Within r2SCAN+rVV10, the band of the Si-O stretch of O bonded to Hf and Si (one mode per cell) at the reacting site after the step Hf-O-H* + GaMe3 → Hf-O-GaMe2* + CH4 (earlier: HfCl4 binds at O-H and loses Cl as HCl, then H2O replaces the grafted group's Cl with OH, releasing HCl (three times)) on Q³ α-cristobalite SiO2(101) surface (4.9 SiOH nm⁻²) (1.6 nm² cell) (remark: the product may have lower forms) is found to have a mean bond distance of the stretching bonds of 1.611 Å, a Cartesian harmonic force constant k coupling the two atoms along their bond of 26.1 eV/Å² and a relative contribution of the named vibration to the band of 47 %.

niobium metal in Im-3m (in tension along [111], other stresses relaxed) was studied in DFT (r2SCAN) (remark: this method missed its lab check; in r2SCAN an instability sets in before the peak), where its theoretical tensile strength, taken at the first true-stress peak equals 28.3 GPa and its normalised ideal strength σid/E equals 0.888.

Within hybrid DFT (HSE06), a near-interface H-decorated P_Si defect in the polar-face SiO2/4H-SiC stack (3.2 Å into the 4H-SiC from interface 1, the Si face, (0001), of 4H-SiC against SiO2) (remark: one site in one model; the passivant doesn't stay bonded at the defect; not checked against measurements) is found to have a binding energy (positive if bound) relative to interstitial H 7.0 Å into the 4H-SiC, Fermi level at the VBM of 4H-SiC of -0.31 eV.

Solute Ti atoms in niobium disilicide in P6_222 (rich limits set by the pure elements or spontaneous vacancies, ignoring other compounds) was studied in optB86b-vdW on r2SCAN geometries (remark: not checked against measurements), where its equilibrium interstitial diffusion activation energy Q in the Nb-rich limit, measured from its lowest-energy site equals 4.29 eV and its equilibrium interstitial diffusion activation energy Q in the Si-rich limit, measured from its lowest-energy site equals 5.88 eV.

Re ad-cluster of 4 atoms on a freestanding MoS2 sheet one layer thick, lacking one in 16 of its top S atoms (lowest form found, unreacted with the surface) was studied in DFT (PBEsol) (remark: the same calculation in r2SCAN+rVV10 missed its lab check; each separated part has a vacancy of its own; rests on an intact structure that is metastable against reacting with the surface), where its energy gain per atom on clustering of isolated adatoms (positive if clustering is favorable) equals 1.00 eV, its detachment energy of one atom to an isolated adatom equals 2.63 eV and its E_frag (2 + 2 atoms, fragments adsorbed) equals 2.65 eV.

Within r2SCAN+rVV10, a shorted capacitor of wurtzite AlN (0001) between Pt(111) electrodes (8 cation planes thick, fcc Pt strained to fit the film, single domain, with 1/3 O added for each outermost cation at its top interface, polarized toward the top interface, planes counted from the interface that the polarization points away from) (remark: not checked against measurements; an electrode reconstructed; an interface reacted) is found to have a polar cation–anion offset (out of plane, cation plane no. 1) of 0.49 Å, a polar cation–anion offset (out of plane, cation plane no. 2) of 0.57 Å, a polar cation–anion offset (out of plane, cation plane no. 3) of 0.57 Å, a polar cation–anion offset (out of plane, cation plane no. 4) of 0.57 Å, a polar cation–anion offset (out of plane, cation plane no. 5) of 0.57 Å and a polar cation–anion offset (out of plane, cation plane no. 6) of 0.57 Å.

An O atom (neighbours Zn at 2.02 Å (which has 4 O), In at 2.08 Å (5 O), In at 2.09 Å (6 O); 2.38 Å from the defect) at interstitial H (charge -1; as H on metal; nearest metals In at 1.8 Å, Zn at 2.0 Å, In at 2.6 Å, Ga at 3.0 Å and Ga at 3.2 Å) in non-crystalline In–Ga–Zn oxide with [In]:[Ga]:[Zn] = 4:1:1 was studied in DFT (r2SCAN) (remark: such values missed their lab check; a learned potential made the glass; usually not the lowest form at this charge), where its NQCC C_Q for ¹⁷O equals 5.12 MHz and its quadrupolar asymmetry equals 0.20.

Within RPBE//rev-vdW-DF2, the reaction HCHO* → HCO* + H* on Ru(0001) precovered with 2.9 TMM per nm² (1.02 nm² cell, tmm: trimethylenemethane) is found to have a ΔΔE_TS (covered − clean, each vs. gas phase) of 0.86 eV.

rutile TiO2 codoped with 1 Mg_Ti and 1 W_Ti per 16 f.u. (lowest arrangement found, stress-free, space group Fmm2, the ideal rutile cell's axes a ≤ b) was studied in r2SCAN+rVV10 (remark: not checked against measurements), where its lattice parameter a equals 4.597 Å, its lattice constant b equals 4.597 Å, its c-axis lattice constant equals 2.958 Å, its unit-cell volume per formula unit (V/Z) equals 31.25 Å^3 and its largest departure of a unit-cell angle from 90° equals 0.2 °.

a free-standing (111) film of 6 cation layers cut from polar orthorhombic (Pca21) ZrO2 (polar axis c, with 1 × (OH⁻ added on the positive face and H⁺ added on the negative face), doped with 2 Al for Zr and 1 O vacancy per 46 Å² cell, dopants in the outermost cation layer at the polarization's negative face) was studied in r2SCAN+rVV10 (remark: not checked against measurements; includes a lasting rearrangement of the host), where its effective coordination number averaged over Al sites equals 4.0, its average length of the bonds formed by aluminum equals 1.789 Å, its average q_Bader(Al) equals 2.48 e, its d_min(Al–Al) equals 2.98 Å, its smallest separation between aluminum and a vacant oxygen site equals 2.64 Å and its change in bond vectors far from the dopant atoms (mean) equals 0.01 Å.

Within optB88-vdW//rev-vdW-DF2, the reaction MoH2Cp2* + O* → MoH2(cyclo[CCHCHCHCH])(Cp)* + OH* on Mo(321) precovered with 10.8 O per nm² (1.67 nm² cell) (remark: the same calculation in rev-vdW-DF2 missed its lab check on clean surfaces' barriers; the barrier may be far too high, as the path may not begin at the reactant's lowest pose; the clean surface's cell may differ in width; it binds differently on the clean surface) is found to have a ΔΔE_TS (covered − clean, each vs. gas phase) of 3.46 eV.

gaseous Cr(CO)4(PF3) (name: tetracarbonyl(trifluorophosphine)chromium) was studied in ωB97X-D3(BJ), where its largest ∠C–Cr–P equals 177 °.